formula	space group	case	functional	remark	result	experiment
pyrite-type PtP2	Pa-3	neutral vacancy on the phosphorus sublattice, 24-atom cell	revTPSS	doubtful	net μ_spin per cell 0.335 Bohr magnetons; maximum site-projected spin moment 0.068 Bohr magnetons	-
Mo1 Se8 Ta1 W2	P3m1	-	PBE+D3(BJ)	-	average DOS within approximately ±0.4 eV of the Fermi level 0.200 states/eV per atom	-
HPbOBr	Pnma	neutral Pb-on-Br antisite, 32-atom cell, from the pure elements	r2SCAN	-	E_f 4.33 eV	-
(11-20) Cu1 Ni1 surface	P-6m2	8.6 Å film	optB86b-vdW	doubtful	work function 4.74 eV	-
Al3 Co1	Pm-3m	substitutional lead on the aluminum site, 1 in 24	PBEsol	-	a 3.802 angstrom; average bond length at the dopant site (12 nearest neighbors) 2.807 angstrom; relative change in mean atomic volume 3.208 %	-
orthorhombic RuB2	-	substitutional palladium on the ruthenium site, 1 in 16	PBEsol	-	average DOS within approximately ±0.4 eV of the Fermi level 0.287 states/eV per atom	-
Sc2Ni2Sn	P4/mbm	(100) surface, 3.6 Å film	r2SCAN	doubtful: it includes the strain energy of another functional's geometry	E_surf 1.55 J/m²	-
ordered MgSn0.5Si0.5N2	I-4	neutral vacancy on the tin sublattice, 32-atom cell	PBEsol	-	mean outward relaxation of the nearest neighbours around the defect 0.251 angstrom; largest atomic shift in the host crystal 0.251 angstrom	-
(001) Pd1 Sb1 Te1 surface	P213	13.3 Å film	PET-OMat-S (machine-learned potential)	-	E_surf 0.37 J/m²	-
(10-10) α-Ti surface	-	10.2 Å film	PBEsol	doubtful: it includes the strain energy of another functional's geometry	E_surf 2.21 J/m²	Ti (P63/mmc): mean surface energy = 1.7 J/m²
B1 ZnO	-	-	PBE+D3(BJ)	doubtful: it includes the strain energy of another functional's geometry	formation enthalpy -1.34 eV atom⁻¹	ZnO (P63mc): formation enthalpy = -348 kJ/mol (298 K)
ordered Cd0.5Zn0.5S	P3m1	-	PBE	-	average volume per atom 23.1 Å³ per atom	-
CSi3	P3m1	(11-20) surface, 10.1 Å film	PBE	-	work function 4.51 eV	-
(11-20) anti-NiAs-type NbN surface	-	8.9 Å film	PET-OMat-S (machine-learned potential)	-	E_surf 2.26 J/m²	-
Ni2In3	P-3m1	(0001) surface, 5.3 Å film	PBE	-	average DOS within approximately ±0.2 eV of the Fermi level 0.610 states/eV per atom	-
ordered GaSb0.75As0.25	P-43m	-	PBE	-	average volume per atom 28.4 Å³ per atom	-